First-principles data

- hydrogen-terminated Si(110) surface, reaction GeCl4(g) + H* → GeCl3* + HCl(g) (exchange with a surface group; the two bonds swap partners) at a surface Si atom, simulation cell of area 1.25 nm²: transition-state theory on HSE06-D3(BJ)//r²SCAN+rVV10 with a ωB97M-V cluster correction (remark: not checked against measurements) log10 surface reaction rate constant (s⁻¹, from the adsorbed state, 800 °C) 0.8, log10 surface reaction rate constant (s⁻¹, from the adsorbed state, 1000 °C) 2.8
- amorphous SiO2 with 4.1 OH groups per square nanometer, reaction O-SiHMe2* + H2O → O-SiMe2(OH)* + H2 (co-reactant's ligand exchange; following O-H* + SiH2Me2 → O-SiHMe2* + H2; the grafted Si is bonded to one O of the surface), surface supercell of 1.45 nm²: transition-state theory on rev-vdW-DF2//r²SCAN+rVV10 (remark: r2SCAN+rVV10 missed its lab check on barriers; one patch of a glass that a learned potential made) log10 k_ads→TS (k in s⁻¹) at 300 °C 0.3, log10 k_ads→TS (k in s⁻¹) at 400 °C 1.8
- (100) surface of Si0.5Ge0.5 whose dimers each carry OH on silicon and H on germanium, on alternate sides of the row, etch step (*Ge)(*GeH)(*Si)Si(OH) + HF(g) + HF(g) → (*GeH)(*Si)SiF(OH) + *GeH + HF(g) (HF breaking the Si-Ge back bond, with a second HF as the proton's relay), reactant geometry at Si: r(Si–O) = 1.66, r(Si–Si) = 2.36, r(Si–Ge) = 2.39 and 2.47 Å, scissile bond 2.39 Å, A_cell = 1.22 nm²: transition-state theory on HSE06-D3(BJ)//r²SCAN+rVV10 with a ωB97M-V cluster correction (remark: r2SCAN+rVV10 missed its lab check on barriers; one random arrangement of the alloy) log10 of the elementary-step rate constant in s⁻¹ from the adsorbed state at T = 25 °C -17.8, log10 of the elementary-step rate constant in s⁻¹ from the adsorbed state at T = 250 °C -4.6, log10 of the elementary-step rate constant in s⁻¹ from the adsorbed state at T = 600 °C 2.4
- β-Si3N4(0001) slab capped with 6.0 OH/nm² and 6.0 NH/nm², etch step (*N)SiF3 + HF(g) + NH3(g) → *NH + NH3(g) + SiF4(g) (HF breaking the last Si-N back bond, with NH3 as the proton's relay; once the site has reacted with 2 HF), in-plane cell area of 1.50 nm²: transition-state theory on r²SCAN+rVV10 (remark: this method missed its lab check on barriers; a lower adsorbed state, with the proton already passed, may exist; a proton is already shared or passed in the adsorbed state; the surface is metastable, as it has a lower form) log10 of the elementary-step rate constant in s⁻¹ from the adsorbed state at T = 25 °C -6.6, log10 of the elementary-step rate constant in s⁻¹ from the adsorbed state at T = 250 °C 1.5, log10 of the elementary-step rate constant in s⁻¹ from the adsorbed state at T = 600 °C 5.9